DFT results

DFT (r2SCAN) run on C9 Sc4 V6 (#12) finished: mass density = 4.88 g cm⁻³, ΔE vs. competing phases = 46 meV/atom, energy of cohesion = 6.54 eV per atom, DOS(EF) = 0.35 per eV per atom
DFT-PBEsol run on Ac3Co2Ni4B6C3 (I4/mmm) finished: mass density = 8.76 g cm⁻³, ΔE vs. competing phases = 80 meV/atom, DOS(EF) = 0.30 per eV per atom
DFT (r2SCAN) run on Au7 Li16 Na6 (#225) finished: mass density = 4.93 g cm⁻³, energy of cohesion = 2.26 eV per atom, DOS(EF) = 0.302 per eV per atom
DFT (r2SCAN) run on C6 Hf5 Nb2 O2 (#166) finished: mass density = 10.82 g cm⁻³, ΔE vs. competing phases = 73 meV/atom, energy of cohesion = 7.85 eV per atom, DOS(EF) = 0.19 per eV per atom
LAK run on Sc2HfN3 (I4/mmm) finished: mass density = 7.38 g cm⁻³, DOS(EF) = 0.17 per eV per atom
DFT (r2SCAN) run on Dy4 O5 S1 (#164) finished: mass density = 8.53 g cm⁻³, ΔE vs. competing phases = 30 meV/atom
DFT-PBEsol run on Mo2 Sc1 W1 (#129) finished: mass density = 10.20 g cm⁻³, ΔE vs. competing phases = 6 meV/atom, DOS(EF) = 0.51 per eV per atom
r2SCAN+rVV10 run on Mg3 S2 Se1 (#63) finished: mass density = 3.24 g cm⁻³, ΔE vs. competing phases = 36 meV/atom, energy of cohesion = 3.97 eV per atom
r2SCAN+rVV10 run on Cd10 Mg4 Sn1 Te16 (#121) finished: mass density = 5.24 g cm⁻³, ΔE vs. competing phases = 43 meV/atom, energy of cohesion = 2.64 eV per atom
DFT (r2SCAN) run on Ag1 Ge1 In1 S4 (#82) finished: mass density = 4.24 g cm⁻³, ΔE vs. competing phases = 17 meV/atom, energy of cohesion = 3.48 eV per atom
DFT (r2SCAN) run on Au5 Ge3 La2 (#72) finished: mass density = 11.55 g cm⁻³, ΔE vs. competing phases = 6 meV/atom, energy of cohesion = 4.30 eV per atom, DOS(EF) = 0.40 per eV per atom
DFT (r2SCAN) run on Hg1 Pt1 (#123) finished: mass density = 18.67 g cm⁻³, ΔE vs. competing phases = 84 meV/atom, energy of cohesion = 3.08 eV per atom, DOS(EF) = 0.24 per eV per atom
DFT (r2SCAN) run on Al1 Ga3 N4 (#6) finished: mass density = 5.45 g cm⁻³, ΔE vs. competing phases = 4 meV/atom, energy of cohesion = 4.80 eV per atom
DFT (r2SCAN) run on O9 Si4 Sr1 (#46) finished: mass density = 2.88 g cm⁻³, ΔE vs. competing phases = 41 meV/atom, energy of cohesion = 6.36 eV per atom
DFT (r2SCAN) run on Ru3Nb4O14 (P42/mnm) finished: mass density = 6.29 g cm⁻³, ΔE vs. competing phases = 43 meV/atom, energy of cohesion = 6.24 eV per atom, DOS(EF) = 0.22 per eV per atom
r2SCAN+rVV10 run on Ga4 Ge1 Rb1 (#31) finished: mass density = 5.06 g cm⁻³, ΔE vs. competing phases = 149 meV/atom, energy of cohesion = 2.85 eV per atom, DOS(EF) = 0.27 per eV per atom
DFT (r2SCAN) run on As2 In1 W17 (#129) finished: mass density = 16.58 g cm⁻³, ΔE vs. competing phases = 76 meV/atom, energy of cohesion = 7.15 eV per atom, DOS(EF) = 0.43 per eV per atom
DFT (r2SCAN) run on NaTi2W7Si18N36 (P-6m2) finished: mass density = 5.41 g cm⁻³, ΔE vs. competing phases = 55 meV/atom, energy of cohesion = 6.17 eV per atom, DOS(EF) = 0.13 per eV per atom
DFT (r2SCAN) run on Fe26 Pt3 (#160) finished: mass density = 9.36 g cm⁻³, ΔE vs. competing phases = 125 meV/atom, energy of cohesion = 4.76 eV per atom, DOS(EF) = 0.73 per eV per atom
DFT (r2SCAN) run on C1 N1 Ta1 Zn1 (#156) finished: mass density = 9.77 g cm⁻³, ΔE vs. competing phases = 321 meV/atom, energy of cohesion = 5.82 eV per atom
r2SCAN+rVV10 run on Cl1 La4 O8 P1 Si2 (#62) finished: mass density = 5.22 g cm⁻³, ΔE vs. competing phases = 36 meV/atom, energy of cohesion = 6.69 eV per atom
r2SCAN+rVV10 run on ZnIn2TiO6 (R3) finished: mass density = 6.39 g cm⁻³, ΔE vs. competing phases = 58 meV/atom, energy of cohesion = 5.15 eV per atom
DFT (r2SCAN) run on Al1 In2 N3 (#36) finished: mass density = 6.08 g cm⁻³, ΔE vs. competing phases = 12 meV/atom, energy of cohesion = 4.39 eV per atom
DFT (r2SCAN) run on LiAu14Zn10In3 (P63/mmc) finished: mass density = 13.10 g cm⁻³, energy of cohesion = 2.81 eV per atom, DOS(EF) = 0.242 per eV per atom